Simulation summary

Within LAK on r2SCAN geometries, a Ga atom (bonded to 5 O at 1.85 to 2.10 Å) in amorphous indium gallium oxide with an atomic In:Ga ratio of 1:5 (defect-free, melt-quenched sample 6) (remark: such values missed their lab check; a learned potential made the glass) is found to have a C_Q(⁷¹Ga) of -20.5 MHz. Within HSE06, a Be–H defect pair (Be_{Al}–H_{i}) in 2H-aluminum nitride (charge -1, spin 1/2, about Cs symmetry, nucleus: Al with 4 N at 1.87 to 1.90 Å, 4.0 Å from the atom with the most spin) (remark: this charge is never the stable one; the isotropic part lacks core polarization) is found to have a ²⁷Al Fermi contact coupling A_iso of 23.7 MHz and a ²⁷Al anisotropic hyperfine constant b (A∥ = a + 2b) of 2.34 MHz. the surface reaction CH2CHCH2* + O* ⟶ CH2CHCH* + OH* on the Rh(100) slab was studied in RPBE//rev-vdW-DF2, where its activation energy relative to the separately adsorbed reactants equals 1.13 eV. the reaction TiI4* + SiCl3* → TiI3* + SiCl3I* on Si/Ti-terminated Ti5Si3(0001) was studied in optB88-vdW//rev-vdW-DF2 (remark: the same calculation in rev-vdW-DF2 missed its lab check; the program warned about an electronic state; the barrier may be too low, as DFT didn't follow the whole path), where its activation energy relative to the separately adsorbed reactants equals 1.51 eV. the reaction CO* → C* + O* on Si-terminated NiSi2(111) precovered with 7.8 CO per nm² (periodic surface cell of 1.15 square nanometres) was studied in RPBE//rev-vdW-DF2 (remark: the surface itself rearranges; an adsorbed state may be short-lived; the layer has a lower arrangement that the search missed; the layer is metastable; the reactant is unbound in this method, so this means little), where its barrier height from the adsorbed reactant to the transition state equals 1.34 eV. An O atom (bonded to 3 Ga; 3.42 Å from the defect) at an O vacancy holding two H (charge +2; as one H on metal and a hydroxyl; the missing O was bonded to 3 Ga; nearest metals Ga at 1.9 Å, Ga at 2.3 Å, Ga at 2.5 Å, Ga at 2.7 Å and Ga at 2.9 Å) in amorphous Ga2O3 was studied in r2SCAN (remark: such values missed their lab check; a learned potential made the glass), where its nuclear quadrupole coupling constant C_Q of ¹⁷O equals 6.45 MHz and its ηQ equals 0.36. An As–N defect pair (As_{N}–N_{i}) in wurtzite gallium nitride [No. 186] (spin state with total moment 0 μB for defect charge +1 and 1 μB for defect charge 0, metastable form of the defect at charge +1) was studied in r2SCAN (remark: the pair isn't bound at some charges; such values missed their lab check), where its emission linewidth at 0 K for electron capture by the +1 charge state equals 0.38 eV and its luminescence band width at 0 K for capture of a hole by the defect with charge 0 equals 0.36 eV. An ordered monolayer of the carboxylic acid C13H10O2 (R-COOH → RCOO* + ½ H2, R = biphenyl-4-yl) on bare Cu(100) (5.26 molecules per nm², 2 per cell) was studied in rev-vdW-DF2, where its average number of bonds anchoring the adsorbate to the surface equals 2.5 per molecule and its mean molecule–substrate oxygen–copper bond distance equals 2.03 Å. A Hf atom (in C16H41HfN4; bonded to 4 N, and to O of the surface) of reacted Hf(NEt2)4 (turned into C16H41HfN4 (with H from the slab, on O)) on amorphous Al2O3 with 7.2 OH per nm² (coverage 0.45 per nm²) was studied in r2SCAN ΔSCF on r2SCAN+rVV10 geometries (remark: its lab check passed, but had no case like this; one small patch, and a learned potential made the glass; the surface is metastable, as it has a lower form; its calibration, in a metal, may not carry over; other products may be lower; less sure for a transition metal in a compound), where its binding energy Eb of the hafnium 4f7/2 level with respect to the vacuum level of the surface without adsorbates (calibrated to one measured line) equals 20.04 eV. Within HSE06 (partly with r2SCAN force constants) + T-matrix and Boltzmann transport, Ta incorporated on the Al sublattice in zinc-blende aluminum phosphide (q = +2, defect density 1×10²⁰ cm⁻³, without phonon-carrier scattering) (remark: the same calculation in r2SCAN missed its lab check on dopants that give free carriers; the defect's scattering is probably a little low; from a small supercell, whose images affect the defect strongly) is found to have a lattice thermal conductivity (LTC) at T = 200 K of 41.2 W m⁻¹ K⁻¹, a lattice thermal conductivity (LTC) at T = 400 K of 26.7 W m⁻¹ K⁻¹ and a lattice thermal conductivity (LTC) at T = 600 K of 20.2 W m⁻¹ K⁻¹. A C–Mg defect pair (C_{O}–Mg_{Si}) in alpha-quartz silica (most stable geometry for each charge state) was studied in DD-r2SCAN (remark: the spin is unsure; the supercell may bias an open shell's anisotropy; not checked against measurements), where its strain derivative of the formation energy in charge state 0 under tensile biaxial strain in the (001) plane equals 78 meV/%, its dE_f/dε for uniaxial stress ∥ [100] (ε > 0 in tension, q = 0, min. over orientations) equals -78 meV/% and its rate of change of the formation energy with uniaxial-stress tensile strain along [100], q = 0, highest value over orientations equals 130 meV/%. Within optB88-vdW//rev-vdW-DF2, the reaction CH3CHCH2* → CH2CHCH2* + H* on Al-terminated NiAl(100) (remark: the same calculation in rev-vdW-DF2 missed its lab check) is found to have a barrier height from the adsorbed reactant to the transition state of 0.95 eV and an ETS − E(gas-phase reactant) of -0.82 eV. Within RPBE//rev-vdW-DF2, Ir(CH2CHCH2)3(a) → Ir(CH2CHCH2)2(a) + CH2CHCH2(a) on Ir(111) precovered with 3.7 × 10¹⁴ CH3C/cm² (periodic surface cell of 1.61 square nanometres) (remark: this method puts whole depositions too far uphill) is found to have a ΔE_rxn (species adsorbed separately) of -1.67 eV. Within HSE06-D3(BJ)//r2SCAN+rVV10, the reaction In* + 3 F* + 2 PEt3(g) → In vacancy + InF3(PEt3)2(g) at a top In atom (originally bonded to 6 F) on (01-12) surface of InF3 (in-plane supercell area: 1.17 nm2) (remark: not checked against measurements) is found to have an overall energy of reaction per atom etched of 1.83 eV. Within r2SCAN, a F–P defect pair (F_{O}–P_{Si}) in zircon-type ZrSiO4 (charge 0, atom: O with 1 P at 1.57 Å and 2 Zr at 2.24 to 2.27 Å, 1.6 Å from the defect) is found to have a ground-state partial charge on oxygen from Bader analysis of -1.47 e and a defect-induced change in the Bader charge on oxygen of 0.01 e. Within r2SCAN, Mg diffusion by exchange with a vacancy in rhodium silicide [No. 62] (replacing silicon, paired with a silicon vacancy, b the shortest and c the longest axis) (remark: not checked against measurements; activation energies built on it missed their lab check) is found to have an Em along [010] of 1.04 eV, an upper bound on the migration barrier for three-dimensional diffusion of 1.91 eV and a maximum saddle-point energy of the dopant-moving jumps, with the lowest dopant–vacancy pair as zero of 0.45 eV. Within r2SCAN-D4//ωB97X-D3(BJ), the gas-phase ion-pair formation e⁻ + Y(iPr-fmd)3 → Y(iPr-fmd)2⁺ + iPr-fmd⁻ + e⁻ (iPr-fmd: N,N'-diisopropylformamidinato) (remark: not checked against measurements) is found to have a 0 K thermochemical threshold energy of 7.15 eV. One impact of a neutral 35 eV Ar atom on (100) face of Si0.5Ge0.5 with a dimer reconstruction of 2×1 periodicity and one chemisorbed chlorine per dimer atom (θin = 0°, aimed 0.1 Å from the topmost atom, here Cl, along a line 0.10 Å from Cl 2.0 Å above the top and 0.75 Å from Ge in the top level, surface at 0 K, depth below the host's top atom, negative if above) was studied in r2SCAN molecular dynamics (remark: one trajectory, not a mean), where its substrate kinetic energy Ek at 53.5 fs equals 28.45 eV, its substrate kinetic energy Ek at 75.4 fs equals 18.75 eV, its substrate kinetic energy Ek at 99.5 fs equals 18.12 eV, its substrate kinetic energy Ek at 123.8 fs equals 13.46 eV, its substrate kinetic energy Ek at 165.8 fs equals 8.85 eV and its substrate kinetic energy Ek at 500.9 fs equals 8.57 eV. An O atom (bonded to 4 Zn; 3.18 Å from the defect) at interstitial H (charge -1; as H on metal; nearest metals Ga at 1.7 Å, Zn at 1.7 Å, Ga at 2.6 Å, Zn at 2.9 Å and Zn at 3.3 Å) in amorphous Ga-Zn oxide (Ga:Zn = 1:2) was studied in r2SCAN (remark: such values missed their lab check; a learned potential made the glass; usually not the lowest form at this charge), where its nuclear quadrupole coupling constant C_Q of ¹⁷O equals -1.35 MHz and its ηQ equals 0.62. Within r2SCAN, a Zn atom (bonded to 4 O; 3.92 Å from the defect) at interstitial H (charge -1; as a hydroxyl; nearest metals In at 2.5 Å, In at 2.7 Å, In at 2.8 Å, In at 2.8 Å and In at 3.1 Å) in amorphous indium zinc oxide with an atomic In:Zn ratio of 1:1 (remark: such values missed their lab check; a learned potential made the glass; it may ionize in a larger cell; metals trap two of the electrons, and in HSE06 such forms are almost never as stable as charge +1) is found to have a zinc-67 quadrupolar coupling C_Q of 11.6 MHz and a ηQ of 0.12. Within r2SCAN+rVV10//rev-vdW-DF2, dissociation of adsorbed SiF2I into SiF2* and I* on Si-terminated Mo5Si3(110) (remark: the same calculation in rev-vdW-DF2 missed its lab check) is found to have a barrier height from the adsorbed reactant to the transition state of 0.24 eV. the exchange reaction TaH2F3(g) + SiH4(g) → TaH3F2(g) + SiH3F(g) was studied in ωB97M-V//ωB97X-D3(BJ), where its Eckart transmission coefficient for the highest-energy transition state at 100 °C equals 1, its Eckart transmission coefficient for the highest-energy transition state at 200 °C equals 1, its Eckart transmission coefficient for the highest-energy transition state at 300 °C equals 1 and its Eckart transmission coefficient for the highest-energy transition state at 400 °C equals 1. A surface Zn atom (bonded to 3 O, and to O of the adsorbate; 1.5 Å below the adsorbate-free surface's top heavy atom) beside the adsorbed product of the step O-Sn(iPr)(NMe2)2* + H2O → O-Sn(iPr)(NMe2)(OH)* + HNMe2 (earlier: Sn(iPr)(NMe2)3 binds at O-H and loses NMe2 as HNMe2) on hydroxylated wz-ZnO(0001) (5.6 μ-OH nm⁻²) (surface coverage 0.92 nm⁻²) was studied in r2SCAN on r2SCAN+rVV10 geometries (remark: the slab has an unscreened polarization field; the product may have lower forms), where its initial-state Bader charge of Zn (no core hole) equals 1.27 e and its Bader charge of Zn with the core hole (hole charge included) equals 1.88 e. A Ga atom (bonded to 4 O; 2.59 Å from the defect) at interstitial H (charge -1; as a hydroxyl; nearest metals In at 2.5 Å, In at 2.5 Å, Ga at 2.5 Å, Ga at 2.6 Å and In at 2.6 Å) in amorphous In-Ga oxide (In:Ga = 1:2) was studied in LAK on r2SCAN geometries (remark: such values missed their lab check; a learned potential made the glass; metals trap two of the electrons, and in HSE06 such forms are almost never as stable as charge +1; the sign means little, as η is near 1), where its C_Q(⁷¹Ga) equals -28.0 MHz.